{"compound": "InN2Y", "space_group": "P4/mmm, tetragonal", "method": "DFT (PBE)", "unit-cell parameter a [Å]": 3.405, "unit-cell parameter c [Å]": 4.814, "D_calc [g cm⁻³]": 6.897, "mean nearest-neighbour (NN) spacing [Å]": 2.407, "distance from yttrium to the closest atom in its first coordination shell [Å]": 2.407, "distance from Y to its farthest first-shell neighbor [Å]": 2.407}
{"compound": "FeNbP", "space_group": "F-43m, cubic", "method": "HSE06 hybrid DFT", "calculated minimum direct band gap [eV]": 2.251}
{"compound": "InAlTe2", "space_group": "R-3m", "method": "DFT (PBE)", "lowest optical-branch frequency at the BZ center (negative for an imaginary mode) [cm-1]": 49.68}
{"compound": "ZnN2H4Te", "space_group": "P21", "method": "DFT-LDA", "remark": "doubtful: it includes the strain energy of another functional's geometry", "ΔH_f [eV per atom]": -0.38}